First-principles data

aqueous cleavage of the Si-H bond of SiH-H on an edge of a ten-atom cage cut from silicon and capped with H, as on a (100) face (a cluster model of silicon) by F⁻, extra explicit waters: 3, etchant: 1 M, mechanism: associative by r²SCAN-D4/SMD//B3LYP-D4 (remark: this method missed its lab check) => Gibbs energy barrier at 25 °C (largest rise from the reactants or any minimum reached first) 103.1 kJ/mol, log10 of the Eyring rate per bond in s⁻¹ (25 °C, 1 mol/L of etchant) -5.3
an isolated pair of neutral Fe and Tc atoms, lowest electronic state found, head-on collision, by centre-of-mass energy by scalar-relativistic MP2 (remark: not checked against measurements; less sure, as one determinant describes the pair poorly; far from CCSD(T), as second order isn't enough) => distance of closest approach (at 1 eV) 1.409 Å
amorphous In-Ga-Zn oxide (In:Ga:Zn = 10:1:1), O atom (bonded to 2 In and 1 Ga at 1.81 to 2.20 Å), defect-free, quenched sample 4 by LAK on r²SCAN geometries (remark: such values missed their lab check; a learned potential made the glass) => quadrupole coupling C_Q of ¹⁷O 4.02 MHz
[Cd(C$_5$H$_7$O$_2$)(H$_2$O)$_4$]+ in aqueous media, octahedral, singlet, ligand bound by 2 carbonyl O; ligand, in any protonation state: acetylacetonate by B3LYP-D4/C-PCM with 12 explicit outer waters => mean bond length from Cd to the ligand's carbonyl O 2.284 Å, mean bond length from Cd to water 2.351 Å, number of hydrogen bonds donated to the outer waters 7, number of hydrogen bonds accepted from the outer waters 4